DFT results

We ran HSE06 on AlCrTi2Ta2O12 (Cmmm) and found that its largest atomic moment is 2.44 μB and its lead of parallel spins over the best other order is -3 meV per magnetic atom. When Fe2RhBO6 (Pna21) is calculated with r2SCAN+U, the largest atomic moment is 3.84 μB, the magnetisation is 0.00 T and the lead of parallel spins over the best other order is -140 meV per magnetic atom. When Cs15Ca16VI16Br32 (Cm) is calculated with r2SCAN0 (remark: the magnetic order is undecided), the largest atomic moment is 3.17 μB and the magnetisation is 0.01 T. We ran r2SCAN on alpha-VO(SO4) (remark: the magnetic order is undecided) and found that its largest atomic moment is 0.71 μB, its magnetisation is 0.15 T and its lead of parallel spins over the best other order is 0.0 meV per magnetic atom. When CuO2 (P21/c) is calculated with r2SCAN+U+rVV10, the largest atomic moment is 0.63 μB, the magnetisation is 0.00 T and the lead of parallel spins over the best other order is -42 meV per magnetic atom. When LiFe5O8 (P4332) is measured, the saturation magnetisation is 0.39 T (saturation). When LiFe5O8 (P4332) is calculated with r2SCAN+U, the largest atomic moment is 3.92 μB, the magnetisation is 0.40 T and the lead of parallel spins over the best other order is -265 meV per magnetic atom. We ran HSEsol on Rb2UBr6 (P21/c) (remark: the magnetic order is undecided) and found that its largest atomic moment is 1.92 μB and its magnetisation is 0.07 T. When 1T-VS2 (P-3m1) is calculated with r2SCAN+rVV10 (remark: the magnetic order is undecided), the largest atomic moment is 1.04 μB, the magnetisation is 0.22 T and the lead of parallel spins over the best other order is 3 meV per magnetic atom. When La5Si4 (Pnma) is calculated with r2SCAN (remark: the magnetic order is undecided), the largest atomic moment is 0.13 μB, the magnetisation is 0.04 T and the size of the spin polarisation at Fermi level is 42 %. When Sr5Co2N4 (P4/ncc) is calculated with r2SCAN, the largest atomic moment is 1.60 μB, the magnetisation is 0.00 T and the lead of parallel spins over the best other order is -8 meV per magnetic atom. We ran r2SCAN on GdYGa18B4N24 (P1) (remark: the magnetic order is undecided) and found that its largest atomic moment is 6.80 μB, its magnetisation is 0.16 T and its lead of parallel spins over the best other order is 0.0 meV per magnetic atom. We ran r2SCAN on Ti25Mo5N29 (P4/m) and found that its largest atomic moment is 0.60 μB, its magnetisation is 0.00 T, its size of the spin polarisation at Fermi level is 0.00 % and its lead of parallel spins over the best other order is -28 meV per magnetic atom. When Mg2FeTi3N6 (P21/m) is calculated with r2SCAN, the largest atomic moment is 3.51 μB, the magnetisation is 0.00 T, the size of the spin polarisation at Fermi level is 0.00 % and the lead of parallel spins over the best other order is -31 meV per magnetic atom. We ran r2SCAN+U+rVV10 on GdTi14Ge16TaO48 (R3) (remark: the magnetic order is undecided) and found that its largest atomic moment is 6.79 μB, its magnetisation is 0.07 T and its lead of parallel spins over the best other order is 0.0 meV per magnetic atom. We ran r2SCAN on Fe9Ni2Ga (P-3m1) and found that its largest atomic moment is 2.87 μB, its magnetisation is 2.13 T, its size of the spin polarisation at Fermi level is 71 % and its lead of parallel spins over the best other order is 124 meV per magnetic atom. When Ca3Mg21Mn4O32 (Cmmm) is calculated with HSE06, the largest atomic moment is 2.66 μB, the magnetisation is 0.00 T and the lead of parallel spins over the best other order is -2 meV per magnetic atom. We ran r2SCAN+rVV10 on 1T-FeTe2 and found that its largest atomic moment is 2.72 μB, its magnetisation is 0.00 T, its size of the spin polarisation at Fermi level is 0.00 % and its lead of parallel spins over the best other order is -85 meV per magnetic atom. We ran r2SCAN on K2NaSrCaY3Mn4O16 (P21/m) (remark: the magnetic order is undecided) and found that its largest atomic moment is 2.34 μB, its magnetisation is 0.20 T and its lead of parallel spins over the best other order is -7.1 meV per magnetic atom. When FeSi23O47F (P1) is calculated with r2SCAN (remark: the magnetic order is undecided), the largest atomic moment is 3.65 μB, the magnetisation is 0.06 T and the lead of parallel spins over the best other order is 0.0 meV per magnetic atom. We ran r2SCAN+rVV10 on Yb2GeS4 (Pnma) (remark: the magnetic order is undecided) and found that its largest atomic moment is 0.15 μB, its magnetisation is 0.00 T and its lead of parallel spins over the best other order is -1 meV per magnetic atom. We ran HSE06 on AgMn14S14I (I-4) and found that its largest atomic moment is 4.32 μB, its magnetisation is 0.00 T and its lead of parallel spins over the best other order is -105.3 meV per magnetic atom. When NiPt2B (Pnma) is calculated with r2SCAN (remark: the magnetic order is undecided), the largest atomic moment is 0.46 μB, the magnetisation is 0.13 T, the size of the spin polarisation at Fermi level is 45 % and the lead of parallel spins over the best other order is 3 meV per magnetic atom. When TaCo8 (P-31m) is calculated with r2SCAN, the largest atomic moment is 1.87 μB, the magnetisation is 1.46 T, the size of the spin polarisation at Fermi level is 55 % and the lead of parallel spins over the best other order is 57 meV per magnetic atom. We ran r2SCAN+rVV10 on Ba2CaCu2Si2 (R-3m) (remark: the magnetic order is undecided) and found that its largest atomic moment is 0.02 μB, its magnetisation is 0.02 T and its size of the spin polarisation at Fermi level is 16 %.